Crystal, Symmetry, System, Functional, Remark, Result
HfZr₃S₈, "R3̄m, rhombohedral", -, r2SCAN with spin–orbit coupling, "The undoped crystal's own electrons and holes change the coefficient by 10 μV/K or more up to 10¹⁸ per cm³ at 900 K, and the second set's often at heavier doping and lower temperature too. Those values hang on the gap, and on giving electrons and holes the same relaxation time. r2SCAN usually makes a gap too narrow. HSE06 gives these bands a gap of 1.60 eV", undoped Seebeck coefficient (600 K) -212 μV/K; undoped Seebeck coefficient (900 K) -143 μV/K
CaAuBi, "F4̄3m, cubic", -, HSE06 with spin–orbit coupling, -, undoped Seebeck coefficient with scattering by density of states (300 K) -18 μV/K; undoped Seebeck coefficient with scattering by density of states (600 K) -8 μV/K; undoped Seebeck coefficient with scattering by density of states (900 K) -3 μV/K
Cu₃SnF₈, "C222, orthorhombic", -, r2SCAN meta-GGA, "has imaginary modes; may be too low, without LO-TO splitting", highest phonon frequency 564 cm-1
AuIr₅S₈, "F4̄3m, cubic", -, r2SCAN meta-GGA, -, magnetic moment 0.14 μB/atom
InVO₄ (indium vanadate), "I4₁/amd, tetragonal", n-type carriers, HSE06 with spin–orbit coupling, -, Seebeck coefficient at 600 K (doping 1e+18 per cm³) -754 μV/K; Seebeck coefficient at 600 K (doping 1e+19 per cm³) -556 μV/K; Seebeck coefficient at 600 K (doping 1e+20 per cm³) -358 μV/K; Seebeck coefficient at 600 K (doping 1e+21 per cm³) -166 μV/K
RhF₄ (rhodium tetrafluoride), "Fdd2, orthorhombic", at T = 300 K, r2SCAN meta-GGA, -, frequency below which heat is carried (50%) 48 cm-1; frequency below which heat is carried (90%) 101 cm-1
Cs₄SrSn₃Se₉, "R3, rhombohedral", -, r2SCAN and r2SCAN+rVV10, signs depend on the cell's orientation, ions' part of the Pockels coefficient (r33) 2.62 pm/V; ions' part of the Pockels coefficient (r22) -1.31 pm/V; ions' part of the Pockels coefficient (r51) -1.24 pm/V; ions' part of the Pockels coefficient (r13) -0.37 pm/V; ions' part of the Pockels coefficient (r11) -0.37 pm/V; ions' part of the Pockels coefficient (r41) -0.57 pm/V
Mg₄ZnO₅, "C2/m, monoclinic", free holes, HSE06 with spin–orbit coupling, -, Seebeck coefficient at 900 K (doping 1e+18 per cm³) 839 μV/K; Seebeck coefficient at 900 K (doping 1e+19 per cm³) 641 μV/K; Seebeck coefficient at 900 K (doping 1e+20 per cm³) 443 μV/K; Seebeck coefficient at 900 K (doping 1e+21 per cm³) 248 μV/K
delafossite cuprous aluminate, "R3̄m, rhombohedral", -, r2SCAN meta-GGA, -, isochoric specific heat at 298 K 0.571 J/(g K)
Hf₂TiS₆, "C2/m, monoclinic", n-type carriers, r2SCAN with spin–orbit coupling, "The undoped crystal's own electrons and holes change the coefficient by 10 μV/K or more up to 10¹⁸ per cm³ at 600 K and up to 10¹⁹ at 900 K, and the second set's often at heavier doping and lower temperature too. Those values, of which some even have their sign reversed, hang on the gap, and on giving electrons and holes the same relaxation time. r2SCAN usually makes a gap too narrow. HSE06 gives these bands a gap of 1.28 eV", Seebeck coefficient at 900 K (doping 1e+18 per cm³) 64 μV/K; Seebeck coefficient at 900 K (doping 1e+19 per cm³) -274 μV/K; Seebeck coefficient at 900 K (doping 1e+20 per cm³) -344 μV/K; Seebeck coefficient at 900 K (doping 1e+21 per cm³) -160 μV/K
AgInS₂ (AIS), "R3̄m, rhombohedral", -, r2SCAN meta-GGA, -, strongest infrared line 163 cm-1; strongest infrared line's intensity 1220 km/mol; total infrared intensity 1682 km/mol; highest polar longitudinal frequency 280 cm-1
Y3NbO7, C2221, at 300 K, r2SCAN meta-GGA, -, median free path (heat carriers) 12 nm; median speed (heat carriers) 3.0 km/s; median lifetime (heat carriers) 3.3 ps